Calculations on monoclinic Sr2Ga2Ge (010) (#12) (8.4 Å thick layer) with hybrid DFT (HSE06) yield a D(E) averaged from about 0.2 eV below to about 0.2 eV above EF of 0.461 states/eV per atom. With DFT (PBEsol), we obtain for a two-dimensional (2D) nanosheet of W5S7Se3 a unit cell dimension a of 3.184 Å, a lattice parameter b of 27.51 Å and a vertical distance between the top and bottom atoms of 3.470 Å. Calculations on a neutral S monovacancy (site 2 of 7) in a sheet of Hf4S7Se (36-atom host supercell, chemical potentials taken from the elemental phases) with DFT (r2SCAN) (remark: doubtful: it includes the strain energy of another functional's geometry) yield a formation energy of 4.03 eV. With HISS+SOC, we obtain for orthorhombic YSO (110) (#64) (7.7 Å thick layer) a theoretical minimum vertical band gap of 3.654 eV.